Computed values

An In atom (bonded to 6 O; 3.93 Å from the defect) at an O vacancy holding one H (charge +1; as H on metal; the missing O was bonded to 1 In and 2 Zn; nearest metals Zn at 1.8 Å, In at 2.2 Å, Zn at 2.3 Å, In at 2.8 Å and Ga at 3.1 Å) in amorphous InGaZnO4 cooled from the melt at 270 K/ps was studied in r2SCAN (remark: not checked against measurements; a learned potential made the glass; includes a lasting rearrangement of the glass; without the cell's charged background, about 0.2 eV higher per unit of positive charge; with the core hole its sign may differ), where its In 1s binding energy shift in the initial-state approximation, relative to the In mean in the pristine film equals -0.42 eV and its defect-induced initial-state shift in the In 1s binding energy of the same atom equals -0.44 eV.